When Cs2PbSn2Te4 (space group C2/m) is calculated with GGA-PBEsol, the mh* (harmonic average over directions) is 0.440 mₑ. We ran GGA-PBEsol on Ca2TeCl2 (space group P-3m1) (remark: doubtful) and found that its mh* (harmonic average over directions) is 0.584 mₑ. When SnZrS₃Se (space group Pmn2₁, No. 31) is calculated with r2SCAN+D3(BJ), the mh* (harmonic average over directions) is 0.905 mₑ. When an atomically thin sheet of PdMnO₄ (space group C2/m, No. 12) (1 layer thick) is calculated with r²SCAN (remark: not the ground state; doubtful), the mh* (harmonic average over directions) is 3.333 mₑ. When ThFr₂I₆ (space group P-3m1, No. 164) is calculated with GGA-PBEsol (remark: doubtful), the mh* (harmonic average over directions) is 1.006 mₑ. We ran HISS on LuYO₃ (space group R-3, No. 148) (remark: doubtful) and found that its mh* (harmonic average over directions) is 1.705 mₑ. We ran PBEsol+D3(BJ) on K2SBr3Cl3 (space group Fmm2) (remark: doubtful) and found that its mh* (harmonic average over directions) is 0.873 mₑ. We ran HLE17 on Sn₂SiTe₂SeS (space group Cm, No. 8) and found that its mh* (harmonic average over directions) is 0.265 mₑ. We ran GGA-PBEsol on Mo₄Mg₃CaO₁₆ (space group C2, No. 5) (remark: doubtful) and found that its mh* (harmonic average over directions) is 2.890 mₑ. We ran BEEF-vdW on NbLi₂O₃ (space group C2/m, No. 12) and found that its mh* (harmonic average over directions) is 1.918 mₑ. We ran r²SCAN on CaSrCsO₆I (space group R3, No. 146) (remark: doubtful: two programs disagree under PBEsol) and found that its mh* (harmonic average over directions) is 3.555 mₑ. When InScYN₃ (space group P4/nmm, No. 129) is calculated with LDA, the mh* (harmonic average over directions) is 0.375 mₑ. We ran r²SCAN on CaMg2P2O8 (space group P-3) (remark: doubtful) and found that its mh* (harmonic average over directions) is 4.108 mₑ. When Cd₂Be₃MgSe₆ (space group P1, No. 1) is calculated with r²SCAN, the mh* (harmonic average over directions) is 0.455 mₑ and the alloy formation enthalpy from the Cc parent compounds Be₂CdSe₃ and Mg₂CdSe₃ is 20.95 meV/atom. When Ti₂GeO₆ (space group P4₂/mnm, No. 136) is calculated with r2SCAN+D3(BJ)-ATM, the mh* (harmonic average over directions) is 1.790 mₑ. When Pb₄Sr₂Te₃Se₃ (space group C2/m, No. 12) is calculated with mBEEF (remark: doubtful), the mh* (harmonic average over directions) is 0.233 mₑ. When ZnMgCd₆S₆Se₂ (space group Fmm2, No. 42) is calculated with GLLB-SC, the mh* (harmonic average over directions) is 0.436 mₑ. We ran GAM on a sheet of HfZr3Se8 (space group R-3m) (3 layers) and found that its mh* (harmonic average over directions) is 0.190 mₑ. When CdYCsBr₆ (space group P312, No. 149) is calculated with vdW-DF-cx (remark: doubtful), the mh* (harmonic average over directions) is 4.772 mₑ. We ran GGA-PBEsol on GaAl₃Ca₄O₁₀ (space group Cm, No. 8) (remark: doubtful) and found that its mh* (harmonic average over directions) is 1.286 mₑ. When Zn₂Ca₂SrBaN₄ (space group Amm2, No. 38) is calculated with HISS, the mh* (harmonic average over directions) is 0.672 mₑ, the Hill-averaged shear modulus GH is 34.17 GPa, the Hill-averaged Young's modulus is 88.97 GPa, the highest Γ-point phonon frequency of the simulation cell is 720.1 cm⁻¹, the alloy formation enthalpy from the I4mm parent compounds SrCaZnN₂ and BaCaZnN₂ is 12.74 meV/atom and the νH is 0.302. When ZnHgMg₂Te₄ (space group P3m1, No. 156) is calculated with SG4, the mh* (harmonic average over directions) is 0.188 mₑ. We ran LDA on an atomically thin sheet of bismuth selenoiodide (space group P2₁/m, No. 11) (1 layer thick) and found that its mh* (harmonic average over directions) is 0.850 mₑ. We ran MS-PBEl on Al₃GaBAs₅ (space group R3m, No. 160) and found that its mh* (harmonic average over directions) is 0.200 mₑ.